Within HSE, a Ga2Si2O7(0 0 1) slab (space group P21/c) (outermost layer half a layer of O, subsurface GaO, from the bulk band edges) is found to have an ionization potential of 10.12 eV.